First-principles data

Within r2SCAN, MoSi2-type ZnTi₂ (101) (top layer half a layer of Zn, then Ti) is found to have a work function φ of 4.0 eV.

InCuRhCa₂ (011) in Imm2, #44 (top layer Cu, then Ca) was studied in r2SCAN, where its work function φ equals 3.0 eV.

The (100) surface of MnAuSb in F-43m (ending in half a plane of Au over MnSb) was studied in r2SCAN, where its work function φ equals 4.3 eV.

Within r2SCAN, Ta₂ZrC (010) in Cmmm, #65 (top layer Ta, then ZrC) is found to have a work function φ of 3.9 eV.

Within r2SCAN, PtYP (101̄1) in P6̄m2, #187 (top layer Pt, then Y) is found to have a work function φ of 3.8 eV.

SnPd₅Si (100) in P4/mmm, #123 (top layer Pd₃Si, then Pd₂Sn) was studied in r2SCAN, where its work function φ equals 4.9 eV.

Ni₂CaGe₂ (001) in I4/mmm, #139 (top layer Ge, then 2 Ni) was studied in r2SCAN, where its work function φ equals 4.6 eV.

Within r2SCAN, the (011) surface of TiRu7O16 in Immm (ending in O over RuO2, O, Ru, O, RuO2, O, Ru and O) is found to have a work function φ of 5.6 eV.

Within r2SCAN, Cu₂LuSi₂ (101) in I4/mmm, #139 (top layer half a layer of Lu, then Cu) is found to have a work function φ of 3.4 eV.

Within r2SCAN, Fe₅O₇ (101) in C2/m, #12 (top layer O, then O, O and Fe) is found to have a work function φ of 5.2 eV.

Within r2SCAN, Sn₃PdSr (001) in I4mm, #107 (top layer Pd, then 2 Sn) is found to have a work function φ of 4.5 eV.

Pt₂YSi₂ (001) in P4/nmm, #129 (top layer Si, then 2 Pt) was studied in r2SCAN, where its work function φ equals 4.6 eV.